compound, space group, method, acoustic phonon contribution to electron resistivity (to the nearest 5%) [%], τ_m (electrons) [fs], electron mobility along the highest-mobility axis (full matrix elements) [cm2/V·s], abs(S) at n_e = 10¹⁸ cm⁻³ (same model) [μV K⁻¹], "m*_DOS (electrons, HSE06 bands) [m_0]", electron mobility weighted by the density-of-states effective mass to the power 3/2 [cm2/V·s]
Ag2S, Cmcm, "PBEsol, with HSE06's band energies", 0.00, 34, 130, 410, 0.72, 66